Simulation summary

compound & system & method & remark & system potential energy measured from that of the unperturbed target and the free projectile [eV] \\
\hline
bare Si(111), with adatoms and rest atoms (2×2) & one impact of a neutral 25 eV Ar atom, normal-incidence trajectory, lateral offset 1.28 Å from Si (1.3 Å below top) and 1.35 Å from Si (1.8 Å below top), T = 0 K, evaluated when the force on the projectile is greatest & RPBE on r2SCAN geometries & not checked against measurements; one trajectory, not a mean & 10.23 \\
single-layer MoS$_2$ & one impact of a neutral 25 eV Kr atom, at normal incidence, lateral offsets 1.44 Å and 1.89 Å from two S atoms at the top, surface at 0 K, at F$_{max}$ on the projectile & r²SCAN & not checked against measurements; one trajectory, not a mean & 9.88 \\